Computed values

a-Si<sub>18.7</sub>Y<sub>13.1</sub>Al<sub>5.6</sub>O<sub>57</sub>N<sub>5.6</sub> | r²SCAN (remark: a learned potential made the glass) | calculated band gap (tail states included) 4.100 eV
a-Si<sub>21.1</sub>Ta<sub>8.2</sub>Sc<sub>6.4</sub>O<sub>48.2</sub>N<sub>16.1</sub> | HSE (remark: a learned potential made the glass) | calculated band gap (tail states included) 3.904 eV